Calculated properties

crystal	case	functional	remark	energy of the substitutional Sn above the most stable state of Sn there [eV]	energy of the pair of substitutional Sn and a vacancy on Cu sites above the most stable state of Sn there [eV]
Sn interface diffusion at the Cu(111) ∥ Ru(0001) CSL interface	13:12 interface supercell, azimuthal rotation 16.1°, misfit strain of -2.7% and -2.7% taken up by Ru	DFT (r2SCAN)	this method missed its lab check; an idealized interface	0.00	0.49
Sn diffusion along the coincidence interface of Cu(111) with N-terminated WC-type TaN(0001)	matched at 4:3 surface cells, rotated by 30°, TaN strained by -0.6% and -0.6%	DFT (r2SCAN)	this method missed its lab check; an idealized interface	0.00	0.01